crystal; space group; functional; result
tetragonal CuHf2Pt3; #99; DFT-r2SCAN; "number of electrons in occupied 5d states per Hf atom 3.0; Hf 5d-band center vs. E_F (occupied states) -3.09 eV; number of electrons in occupied 5d states per Pt atom 9.0; Pt 5d-band center vs. E_F (occupied states) -3.42 eV; number of electrons in occupied 3d states per Cu atom 9.7; Cu 3d-band center vs. E_F (occupied states) -2.85 eV"
hexagonal BNb2P; #194; DFT-r2SCAN; "number of electrons in occupied 4d states per Nb atom 4.2; Nb 4d-band center vs. E_F (occupied states) -3.12 eV; number of electrons in occupied 2p states per B atom 2.4; B 2p-band center vs. E_F (occupied states) -2.95 eV; number of electrons in occupied 3p states per P atom 3.5; P 3p-band center vs. E_F (occupied states) -3.81 eV"